## MoSi2-type AlAu₂ in #139
GGA-PBEsol results
density of states within about 0.2 eV of the Fermi energy: 0.235 states/eV per atom
mean carrier speed at the Fermi energy: 11.61 10⁵ m/s

## Ca₃Zn₄As₄ in #71, at 10 GPa
MACE-MPA-0 (machine-learned potential) results
volume per atom: 18.7 A^3/atom

## Zn₄GeSiO₈ in #82
LDA results
calculated Eg^dir: 2.593 eV

## MgCdZn₂S₄ in #156, uniaxial strain ε = -1.5% along [112̄0]
PBE+D3(BJ) results
CBM effective mass: 0.18 m0

## HfVMn in #74, uniaxial strain ε = -1% along [001]
PET-OMat-S (machine-learned potential) results
volume per atom: 15.2 A^3/atom

## TiAs in P63/mmc, -1.5% uniaxial strain along [1-100], other dimensions held
LDA results
density of states within about 0.2 eV of the Fermi energy: 0.394 states/eV per atom
E(ε) − E(0): 2.469 meV/atom
uniaxial stress σ (positive in tension): -3.311 GPa

## In₃P₂As in #9, uniaxial strain ε = -1% along [001]
GFN1-xTB (tight binding) results
volume per atom: 26.9 A^3/atom

## SrMg4Zr in P-6m2
r²SCAN results
density of states within about 0.4 eV of the Fermi energy: 0.924 states/eV per atom

## antimony selenide, isolated sheet, at the lattice parameters of Sb₂S₃
PW91 results
CBM depth below vacuum: 4.14 eV

## ordered Sn₀.₂₅Ge₀.₇₅ in #12
GGA-PBE results
remark: doubtful
density of states within about 0.2 eV of the Fermi energy: 0.071 states/eV per atom

## Al2ScInN4 in P2/m
LDA results
calculated Eg^dir: 1.839 eV

## Cd₃Sn₂MgS₆ in #99
rVV10 results
density: 4.259 g/cc
avg. NN distance rNN: 2.658 Å
a-axis lattice constant: 5.057 Å
unit-cell edge length c: 12.07 Å
mean distance between the sulfur site and the 4 closest atoms: 2.668 Å